| Formula | Theory | Bulk modulus B [GPa] |
|---|---|---|
| chalcopyrite zinc germanium dinitride | MACE-MPA-0 (machine-learned potential) | 169 |